Calculated properties

HSE predicts that KC3O4N3 in C2/c has a calculated minimum direct band gap of 4.34 eV.